DFT results

formula; symmetry; case; method; E_surf [J/m²]
WMoGe2Si2; C2/m; (100) surface, 8.0 Å film; PBEsol; 2.1